First-principles data

Q: What does r²SCAN give for Al2 Am2 O7 Si1 in P21, No. 4?
A: The formation energy from the elements is -3.15 eV atom⁻¹.

Task: estimate the r²SCAN result for V12Rh3Ir in Pmmm.
Answer: closest V–V contact distance 2.37 angstrom, nearest-neighbour V–Ir distance 2.65 angstrom and nearest-neighbour V–Rh distance 2.65 angstrom

Q: What does HSE06 give for Ac1 Ce2 Cs3 Se6 in C2/m, No. 12?
A: The calculated Eg (direct) is 3.19 eV.

Q: What does r2SCAN+rVV10 give for WP4O13 in P-1?
A: The electron band mass is 2.40 mₑ.

Q: What does r²SCAN give for CaAsP2 in P-1?
A: The As quadrupolar coupling constant CQ (absolute value) is 224 MHz and the highest As NQR frequency is 118 MHz.

Q: What does r²SCAN give for the 193Ir Mössbauer spectrum of Ca1 Ir1 K3 O6 in R-3c, No. 167?
A: The δIS (Ir, rel. to Ir metal) is 1.67 mm/s.

Task: estimate the r2SCAN+U result for Ca1 Ge2 Ni1 O6 in C2/c, No. 15.
Answer: cell volume per atom 11.8 Å³ per atom

Q: What does r²SCAN give for Ba1 Mg1 O7 Te2 in Ama2, No. 40?
A: The number of electrons in occupied 2p states per O atom is 5.1 and the VBM-referenced center of mass of the occupied O 2p partial DOS is -2.33 eV.